Computed values

Q: What does B3LYP-D4/C-PCM give for the second intermediate in the aqueous oxidation of the Si-Si bond of SiF3-SiH3 (a cluster model of silicon) by HO2⁻ (3 further explicit waters, etchant at 1 mol/L, multistep oxidation; at this point: adduct)?
A: The Si–Si_LG distance (LG: leaving group) is 2.346 Å, the new Si–O bond length is 1.674 Å and the angle between the newly bound group and the leaving group at the reaction center is 122 degrees.

Task: estimate the B3LYP-D4/C-PCM result for the first intermediate in the aqueous cleavage of the Si-O bond of SiF2-O in the ring SiF2O(SiH2O)3 (a cluster model of SiO2) by HF (3 further explicit waters, etchant at 1 mol/L, associative path; at this point: adduct).
Answer: silicon–oxygen separation along the bond to the leaving group 1.673 Å

Q: What does optB88-vdW//rev-vdW-DF2 give for the decomposition of surface-bound Rh(CH₂CHCH₂)₃ to surface-bound Rh(CH₂CHCH₂)₂(CH₂CHCH) and H on Rh(111) already carrying 5.1 H adatoms per nm² (1.57 nm² cell) (remark: the same calculation in rev-vdW-DF2 missed its lab check on clean surfaces' barriers; any barrier to entering the layer is left out)?
A: The apparent activation energy relative to the gas-phase reactant is -0.61 eV.

Task: estimate the r2SCAN result for an O atom (neighbours Ga at 1.82 Å (which has 4 O), In at 2.04 Å (5 O), In at 2.26 Å (4 O); 3.21 Å from the defect) at an O vacancy (charge 0; the missing O was bonded to 2 In and 1 Ga; nearest metals In at 1.9 Å, In at 2.0 Å, Ga at 2.9 Å, Zn at 3.9 Å and Zn at 4.0 Å) in low-density a-InGaZnO₄ model with ρ = 5.53 g·cm⁻³ (remark: such values missed their lab check; a learned potential made the glass).
Answer: ¹⁷O NMR quadrupolar coupling parameter C_Q 4.29 MHz and η_Q 0.27

Q: What does LAK give for tetragonal BaRh₂B₂ (I4/mmm) (r2SCAN structure)?
A: The average Fermi velocity is 5.75 ×10⁵ m/s.

Task: estimate the PBE0-D3(BJ) result for gaseous MgCl(NiPr2).
Answer: d_Mg-Cl (central atom-ligand bond) 2.188 Å, d_Mg-N (central atom-ligand bond) 1.897 Å, IAO partial charge of the central Mg atom 1.59 e and Bader charge of the central Mg atom 1.68 e

Q: What does r2SCAN give for the body-centred cubic Mo(001) / Cl / body-centred cubic Mo(001) stack with Cl at 6.7 × 10¹⁴ cm⁻² (listed from the bottom up, close-packed rows parallel) (remark: an idealized interface; a lower electronic state may exist)?
A: The σ_Bader(Cl) is -4.9 e/nm².

Task: estimate the HISS result for F on O's site in monoclinic HfO2 (P21/c) (on the O site with 3 Hf neighbours at a mean 2.08 Å, net spin 0 μB at charge +1 and 1 μB at charge 0) (remark: the host also self-traps holes; such values missed their lab check).
Answer: photoluminescence linewidth at 0 K for recombination of a valence-band hole with the defect in charge state 0 0.57 eV

Q: What does optB86b-vdW give for a parallel bilayer of GaS sliding from AbbA BccB to AbbA CaaC stacking (sites lettered from the bottom, anions in capitals) (remark: not checked against measurements; sensitive to the choice of valence shells)?
A: The interlayer binding energy per unit area is 19.13 meV Å⁻², the interlayer sliding barrier is 13.56 meV per unit cell, the interlayer sliding barrier per unit area is 1.213 meV Å⁻² and the max. interlayer shear stress is 294 MPa.

Task: estimate the RPBE//rev-vdW-DF2 result for H adsorbed on the Al/Sc-terminated (111) surface of Al₃Sc with 14.6 preadsorbed N atoms per nm² (1.16 nm² cell) (remark: the same calculation in rev-vdW-DF2 missed its lab check on clean surfaces; the surface itself rearranges; the layer rearranges into a lower form than its reference; may include a further rebuilding of the surface).
Answer: formation energy relative to H₂(g) -0.76 eV and adsorption energy relative to that on the clean surface (positive = destabilized) -0.46 eV

Task: estimate the TASK on r2SCAN geometries result for 1.56 at.% Al-substituted Si (Fd-3m, impurity density 7.7×10²⁰ cm⁻³) (periodic array of neutral dopants, at the undoped r2SCAN lattice, no spin-orbit coupling) (remark: the same calculation in HSE06 missed its lab check).
Answer: hole effective mass from the plasma frequency 0.340 m0 and ω_p (unscreened) 1.77 eV

Task: estimate the ωB97M-V//ωB97X-D3(BJ) result for the gas-phase dissociation OMCTS⁺ → C7H21O4Si4⁺ (SMILES C[Si]1O[Si](C)(C)O[Si](C)(C)O[Si](C)(C)O1) + CH3 (parent molecule: octamethylcyclotetrasiloxane) (remark: not checked against measurements).
Answer: energy change on dissociation at 0 K 0.63 eV

Task: estimate the r2SCAN+rVV10 result for a 5-atom Cu cluster on α-cristobalite SiO2(101) with 4.9 Cl per nm² (lowest form found, unreacted with the surface) (remark: this method missed its lab check; rests on an intact structure that is metastable against reacting with the surface).
Answer: energy required to detach a single atom from the cluster onto the bare surface as an isolated adatom 2.26 eV

Q: What does optB88-vdW//rev-vdW-DF2 give for adsorbed CH₃C(NH)NH₂ on Co(0001) (remark: the same calculation in rev-vdW-DF2 missed its lab check)?
A: The surface binding energy of the adsorbate, E_b (negative if bound) is -1.47 eV and the formation energy referenced to gas-phase CH₄, NH₃ and H₂ is 1.29 eV.

Task: estimate the ωB97M-V//ωB97X-D3(BJ) result for the gas-phase dissociation SnCl3I⁻ → SnCl3 + I⁻ (remark: not checked against measurements).
Answer: energy change on dissociation at 0 K 2.02 eV

Q: What does HSE06 give for N-doped amorphous In-Ga-O (one N_O, In:Ga = 2:1) (at an O site originally bonded to Ga at 1.85 Å, In at 2.07 Å, In at 2.11 Å) (remark: a learned potential made the glass; not checked against measurements, and a related check on crystals missed; the RPA puts such levels lower in energy; one site in one model; may include the glass's own relaxation)?
A: The transition level (+/-) below E_c is 0.85 eV.

Q: What does ωB97X-D3(BJ) give for gaseous In(OAc)3 (name: tris(acetato)indium)?
A: The In(center)–O(ligand) distance is 2.189 Å, the smallest angle subtended at indium by two bonded oxygen atoms is 60 degrees and the widest O–In–O angle is 152 degrees.

Task: estimate the r2SCAN result for F on O's site in amorphous In-Ga oxide (In:Ga = 1:2) (at an O site originally bonded to Ga at 1.82 Å, In at 2.10 Å, In at 2.21 Å, Fermi level at the conduction band minimum, against ½F2 and ½O2) (remark: a learned potential made the glass; not checked against measurements; one site in one model; includes a lasting rearrangement of the glass).
Answer: E_form, charge state -1 0.17 eV

Task: estimate the LC-ωPBE-D3(BJ)/SMD//B3LYP-D4 result for Si–Si bond cleavage in the SiGeSn cluster model Si(SiH₃)(SnH₃)(OH)-SiH₃ by OH⁻ in aqueous solution (3 further explicit waters, etchant at 1 mol/L, associative path) (remark: this method missed its lab check).
Answer: ΔG‡(25 °C, largest rise from reactants or any earlier minimum) 52.3 kJ/mol and log10 of the reaction rate per bond in 1/s from the Eyring equation at 25 °C with 1 M etchant 3.6

Task: estimate the LAK + defect scattering theory result for Co-site Mo (MoCo) in cubic cobalt monosilicide (P2₁3) (remark: not checked against measurements; only the initial slope, as a whole at.% may add far less).
Answer: residual resistivity per atomic percent in the dilute limit 760 μΩ cm per at.%

Task: estimate the r2SCAN result for Ru at the Σ13 symmetric tilt grain boundary of fcc Cu with boundary plane (431) and tilt axis [1̄11] (substituting on the most open Cu site, one solute atom per 0.98 nm²) (remark: this method missed its lab check).
Answer: E_seg relative to a substitutional site in bulk Cu (negative if bound) -0.12 eV

Q: What does r2SCAN ΔSCF on HSE06 geometries give for an O atom (bonded to 1 Si at 1.62 Å and 2 Hf at 2.13 to 2.32 Å; 2.4 Å from the defect's centre; 1.0 Å into the amorphous HfO2 from the interface) at an O vacancy (charge 0; 2.7 Å into the amorphous HfO2 from the interface) in a stack of amorphous HfO2 on amorphous SiO2 (remark: atoms' shifts narrowly missed their lab check; one small model of the interface)?
A: The core-level shift (CLS) of O 1s from its mean binding energy inside the pristine (defect-free) amorphous HfO₂ is 0.82 eV.

Q: What does ωB97M-V/SMD//B3LYP-D4 give for the aqueous oxidation of the Ge-Ge bond of GeH(OH)2-GeH3 (a cluster model of germanium) by HO2⁻ (3 further explicit waters, etchant at 1 mol/L, multistep oxidation) (remark: this method missed its lab check; the change with temperature is unreliable; probably too high, as this functional overestimates saddles with a long O-O bond; ωB97M-V's barriers for Ge and SiGe are far above those from measured etch rates)?
A: The ΔG‡(80 °C, largest rise from reactants or any earlier minimum) is 94.3 kJ/mol and the log10 of the reaction rate per bond in 1/s from the Eyring equation at 80 °C with 1 M etchant is -1.1.

Q: What does HSE06 + Boltzmann transport with a constant mean free path give for hexagonal SrPdAs (P6₃/mmc) (r2SCAN structure) (remark: the same calculation in r2SCAN missed its lab check; so anisotropic that a polycrystal's value can lie far from the mean; numerically unsure, as it hardly conducts in one direction)?
A: The Hall carrier density at 295 K from the absolute value of the average Hall coefficient is 0.996 ×10²² cm⁻³.